Simulation summary

We ran DFT (r2SCAN) on Mg3Y3Ir2Au (P-62m) and found that its ΔEf is -0.7 eV per atom.
We ran DFT (r2SCAN) on a substitutional cadmium impurity at the aluminum site (site 2 of 2) in GaAl6P7 (R3) (1 of 12 replaced) and found that its computed largest gap near EF is 1.865 eV and its computed electronic gap between occupied and empty levels is 0.000 eV.
We ran DFT (PBEsol) on a neutral vacant cobalt site in NbIrCo2 (P4/mmm) (vs. pure elements, 32 atoms/cell) and found that its defect formation enthalpy ΔHf is 2.3 eV.
We ran DFT (PBEsol) on a substitutional calcium impurity at the rubidium site in Rb2HfF6 (P-3m1) (1 of 6 replaced) and found that its largest local spin magnetic moment μ_spin is 0.169 μ_B.
When the (10-10) La4In3 surface (R-3) (8.4 Å thick film) is calculated with r²SCAN+SOC, the near-Fermi-level density of states (DOS, window half-width ≈ 0.2 eV) is 0.875 states/eV per atom.
We ran SevenNet-0+D3(BJ) (machine-learned potential) on CuAgC8N6 (Cm) and found that its bulk modulus B is 27 GPa.
We ran hybrid DFT (HSE06) on a substitutional gallium impurity at the indium site in Au6In (P4/mmm) (1 of 4 replaced) (remark: doubtful) and found that its near-Fermi-level density of states (DOS, window half-width ≈ 0.4 eV) is 0.271 states/eV per atom.
When a substitutional gallium impurity at the nickel site in a sheet of Sn2NiF6 (1 of 4 replaced) is calculated with DFT (r2SCAN), the total magnetization of the cell is 5 μ_B and the largest local spin magnetic moment μ_spin is 1.510 μ_B.
When La9AlSn2 (P4/mmm) is calculated with DFT (r2SCAN), the unit-cell parameter a is 5.021 Å and the lattice constant c is 15.13 Å.
When a substitutional cobalt impurity at the copper site in Sc4Rh2AuCu (R-3m) (1 of 4 replaced) is calculated with EV93, the near-Fermi-level density of states (DOS, window half-width ≈ 0.4 eV) is 0.643 states/eV per atom.
We ran DFT (PBEsol) on a substitutional tellurium impurity at the sulfur site in Ag2HgSiS2Se2 (Fmm2) (1 of 8 replaced) and found that its substitution energy is 0.7 eV.
We ran MS0 on a neutral yttrium interstitial in Mg2Y3 (P4/mmm) (Y-rich limit, 40-atom supercell) (remark: doubtful: it includes the strain energy of another functional's geometry) and found that its defect formation enthalpy ΔHf is 2.7 eV.
When a substitutional silver impurity at the copper site in MgCu2In (P63/mmc) (1 of 12 replaced) is calculated with hybrid DFT (HSE06), the near-Fermi-level density of states (DOS, window half-width ≈ 0.4 eV) is 0.252 states/eV per atom.
When neutral carbon at an interstitial site in TaNbW6 (Cmmm) (vs. pure elements, 32 atoms/cell) is calculated with DFT (r2SCAN), the defect formation enthalpy ΔHf is 1.1 eV.
When the (10-10) surface of Ni2AuIn (P6mm) (10.2 Å film) is calculated with HSEsol, the near-Fermi-level density of states (DOS, window half-width ≈ 0.2 eV) is 0.350 states/eV per atom.
We ran DFT (PBEsol) on a (010)-oriented film of MgPd3P (film thickness ~8 Å, plane indexed on the ordered lattice, Hg replacing the outermost Mg atoms) and found that its work function Φ is 4.8 eV.
We ran hybrid DFT (HSE06) on Cd3Zn2SeTe2S2 (Pm) and found that its computed Eg is 1.5 eV.
When Zr4CuGa (P4/mcc) is calculated with MACE-MPA-0 (machine-learned potential), the lowest q = 0 optical phonon frequency ν_opt (minus sign if imaginary) is 68.21 cm-1.
We ran AM05 on a substitutional nickel impurity at the zinc site (next to 4 Ag and 8 Zn) in Ag4Zn5 (I4/mmm) (1 of 15 replaced) (remark: doubtful: it includes the strain energy of another functional's geometry) and found that its substitution energy is 0.2 eV.
When BeSiSb2 (I-42d) is calculated with DFT (r2SCAN), the computed largest gap near EF is 0.624 eV and the computed electronic gap between occupied and empty levels is 0.624 eV.
When neutral antisite copper on the gold sublattice in AuCu3Sn4 (P-3m1) (vs. pure elements, 48 atoms/cell) is calculated with SevenNet-0 (machine-learned potential), the defect formation enthalpy ΔHf is 0.4 eV.
When a substitutional rubidium impurity at the strontium site (8-fold site) in β-Sr2SiO4 (1 of 8 replaced) is calculated with r²SCAN+D3(BJ), the substitution energy is 5.7 eV.
When SrMgCu10 (Pmmm) is calculated with DFT (r2SCAN), the near-Fermi-level density of states (DOS, window half-width ≈ 0.4 eV) is 0.320 states/eV per atom.
When CsBrCl2 (P63/mmc) is calculated with DD-PBE0, the computed Eg is 6.3 eV.
When a neutral Ga vacancy (site 2 of 4) in Ga7Al3 (P-1) (30-atom cell) is calculated with HISS, the near-Fermi-level density of states (DOS, window half-width ≈ 0.4 eV) is 0.336 states/eV per atom.
When the (100) surface of KGeNO (Pca21) (5.7 Å film) is calculated with DFT (r2SCAN), the electron affinity is 1.7 eV.
When MoNi2Cu (P4/mmm) is calculated with hybrid DFT (HSE06), the near-Fermi-level density of states (DOS, window half-width ≈ 0.2 eV) is 0.481 states/eV per atom and the mean carrier speed at the Fermi energy is 5.180 10⁵ m/s.
When a neutral Ti interstitial in Ba3Ti2InO9 (P-3m1) (30-atom cell) is calculated with DFT (r2SCAN), the near-Fermi-level density of states (DOS, window half-width ≈ 0.4 eV) is 0.021 states/eV per atom, the total magnetization of the cell is 0.000 μ_B and the largest local spin magnetic moment μ_spin is 0.000 μ_B.
We ran hybrid DFT (HSE06) on La2Pt2PAsO2 (P4mm) and found that its computed Eg is 0.0 eV.
When a neutral vacant hafnium site in HfIrGe (P63mc) (36-atom supercell) is calculated with BEEF-vdW, the near-Fermi-level density of states (DOS, window half-width ≈ 0.4 eV) is 0.613 states/eV per atom.
When Si2SO3 (C2) is calculated with DFT (PBEsol), the ΔEf is -2.3 eV per atom.
When S substituting for Sb in In3AlAs3Sb (Pmm2) (1 in 4) is calculated with r²SCAN+SOC (remark: doubtful: it includes the strain energy of another functional's geometry), the substitution energy is -0.3 eV.